First-principles data

Calculations on the aqueous cleavage of the Si-H bond of Si(OH)2F-H by HF (3 further explicit waters, etchant at 1 mol/L, an alternative to the lowest path found, associative path) with ωB97M-V/C-PCM//B3LYP-D4 (remark: this method missed its lab check) yield a free energy of activation ΔG_act (25 °C, max. rise from reactants or any prior minimum) of 79.2 kJ/mol. Calculations on H(ads) on Ru(0001) with an existing C6H6 coverage of 1.3 nm⁻² (slab cell with a surface area of 1.59 nm²) with rev-vdW-DF2 yield a total net Bader charge summed over the adsorbate atoms of -0.27 e, a change in surface work function after adsorption of -0.04 eV and a highest-frequency harmonic mode of the adsorbate of 1101 cm^-1. Calculations on the reaction AsH3(g) → AsH2* + H* (dissociative adsorption) at two bonded surface atoms (bare Ge and bare Ge) on otherwise H-covered Ge(110) (1.36 nm² cell) with rev-vdW-DF2//r2SCAN+rVV10 (remark: not checked against measurements) yield an E_ads before reaction (negative = bound) of -0.48 eV and a product energy referenced to the separated reactants of -1.40 eV. Calculations on the reaction Si-O + H2 → Si-H + H-O of one molecule with one Si-O bond in amorphous phosphosilicate with a 1:8 phosphorus-to-silicon atom ratio (represented by Si32P4O74) (representative scissile bond of 1.62 Å, attacked Si center 4-fold coordinated by O, departing O 2-fold by Si with a bond angle of 137°) with rev-vdW-DF2 on r2SCAN+rVV10 geometries (remark: barely checked against measurements; the glass is a bond-switching model; probably about 0.2 eV too low, to judge by coupled cluster on molecules) yield an ETS (vs. free gas + empty glass) of 2.59 eV and a barrier height from the molecule's lowest-energy configuration adjacent to the bond of 2.52 eV.